{"formula": "monoclinic BaLaNiBiO6", "sg": "Cm, No. 8", "case": "neutral oxygen vacancy (site 3 of 4), 30-atom supercell", "xc": "PBEsol+U", "maximum local spin moment [Bohr magnetons]": 1.672}
{"formula": "orthorhombic VAlF5", "sg": "Immm, No. 71", "case": "(0 0 1) slab, d_slab = 11.3 Å", "xc": "HSE", "electron affinity (EA) [eV]": 3.86}
{"formula": "YSc2Rh3", "sg": "P4/mmm", "case": "Au substituting for Rh (13-fold site), 1 in 12", "xc": "GGA-PBEsol", "ΔE_sub [eV]": 0.35}
{"formula": "Nb3VO8", "sg": "C2/m", "xc": "SevenNet-0 (machine-learned potential)", "Θ_D (elastic) [K]": 310.4}
{"formula": "triclinic TaNb5AsP5", "sg": "P1, No. 1", "case": "tellurium atom occupying an arsenic lattice site, substituted fraction x = 1/4", "xc": "GGA-PBEsol", "computed highest occupied to lowest unoccupied eigenvalue gap [eV]": 0.000}
{"formula": "monoclinic WPt2Ni2", "sg": "C2/m, No. 12", "case": "neutral tungsten vacancy, 30-atom supercell", "xc": "HSEsol", "density of states within about 0.4 eV of the Fermi energy [states/eV per atom]": 0.635}
{"formula": "chalcopyrite ZnSnN2", "case": "arsenic atom occupying a nitrogen lattice site, substituted fraction x = 1/16", "xc": "HSE", "remark": "doubtful: it includes the strain energy of another functional's geometry", "ΔE_sub [eV]": 1.39}
{"formula": "L12 AuCu3", "sg": "Pm-3m", "case": "Nb substituting for Cu, 1 in 24", "xc": "r²SCAN", "ΔE_sub [eV]": 1.04}
{"formula": "YAlO3 perovskite", "case": "tungsten atom occupying an aluminum lattice site, substituted fraction x = 1/8", "xc": "GGA-PBEsol", "net spin magnetic moment per cell [Bohr magnetons]": 3}
{"formula": "trigonal SrRu2O6", "sg": "P-31m, No. 162", "case": "(11-20) slab, d_slab = 10.5 Å", "xc": "TM", "remark": "doubtful: it includes the strain energy of another functional's geometry", "γ_surf [J/m²]": 0.78}
{"formula": "tetragonal Ni3AgAl4", "sg": "P4/mmm, No. 123", "case": "neutral nickel antisite on the silver site, 32-atom supercell, referenced to the pure elements", "xc": "HSE", "remark": "doubtful: it includes the strain energy of another functional's geometry", "formation energy [eV]": -0.65}
{"formula": "monoclinic Bi3SbSe3", "sg": "P21/m, No. 11", "case": "arsenic atom occupying a bismuth lattice site (next to 1 Sb and 5 Se), substituted fraction x = 1/12", "xc": "r²SCAN", "cell length a [Å]": 8.991, "length of lattice vector b [Å]": 4.268, "unit cell dimension c [Å]": 12.31, "average distance from the dopant site to its 6 nearest neighbors [Å]": 2.948, "change in cell volume per atom [%]": 2.175}
{"formula": "Sc6RuGe2", "sg": "P-62m", "case": "(10-10) surface, 6.2 Å film", "xc": "N12", "remark": "doubtful: it includes the strain energy of another functional's geometry", "γ_surf [J/m²]": 1.40}
{"formula": "monoclinic LiP", "sg": "P21/c, No. 14", "case": "(0 1 0) slab, d_slab = 12.3 Å", "xc": "r²SCAN", "γ_surf [J/m²]": 0.79}
{"formula": "rhombohedral PtCoO2", "sg": "R-3m, No. 166", "case": "indium atom occupying a cobalt lattice site, substituted fraction x = 1/7", "xc": "HSE", "density of states within about 0.4 eV of the Fermi energy [states/eV per atom]": 0.091}
{"formula": "Cd5SeTe4", "sg": "Imm2", "case": "(010) surface, 11.3 Å film", "xc": "HISS", "valence band maximum below the vacuum level [eV]": 6.04}
{"formula": "hexagonal HfNbRh6", "sg": "P-6m2, No. 187", "case": "gold atom occupying a rhodium lattice site (site 2 of 2), substituted fraction x = 1/18", "xc": "r²SCAN", "ΔE_sub [eV]": 0.40}
{"formula": "cubic La6AlCrO2", "sg": "Fm-3m, No. 225", "xc": "r²SCAN", "remark": "doubtful: two programs disagree under PBEsol", "density of states within about 0.4 eV of the Fermi energy [states/eV per atom]": 0.837, "aggregate Young's modulus Y (VRH) [GPa]": 85.28, "maximum local spin moment [Bohr magnetons]": 4.063, "energy relative to the composition-weighted average of La3AlO and La3CrO in their Pm-3m forms [meV atom⁻¹]": 13.68, "Poisson's ratio (Hill)": 0.280, "polycrystalline longitudinal elastic wave velocity v_l [km s⁻¹]": 4.239}
{"formula": "tetragonal CoCu7", "sg": "I4/mmm, No. 139", "case": "neutral cobalt antisite on the copper site (site 3 of 3), 32-atom supercell", "xc": "r²SCAN", "density of states within about 0.4 eV of the Fermi energy [states/eV per atom]": 0.377, "maximum local spin moment [Bohr magnetons]": 1.883}
{"formula": "orthorhombic SrZrSe3", "sg": "Pnma, No. 62", "case": "(0 1 0) slab, d_slab = 3.9 Å", "xc": "GGA-PBEsol", "valence band maximum below the vacuum level [eV]": 6.15}
{"formula": "Sc2IrO6", "sg": "P42/mnm", "case": "(001) surface, 4.7 Å film", "xc": "r²SCAN", "vacuum work function [eV]": 3.52}
{"formula": "trigonal Ru2Co", "sg": "P-3m1, No. 164", "case": "(0001) slab, d_slab = 18.9 Å", "xc": "HSE", "remark": "doubtful: it includes the strain energy of another functional's geometry", "γ_surf [J/m²]": 2.51}
{"formula": "monoclinic Ca6SeTe5", "sg": "C2/m, No. 12", "xc": "HSE", "computed band-gap energy [eV]": 2.39}
{"formula": "monoclinic PdGeBi", "sg": "C2/m, No. 12", "case": "(1 0 0) slab, d_slab = 13.1 Å", "xc": "GGA-PBEsol", "γ_surf [J/m²]": 0.61}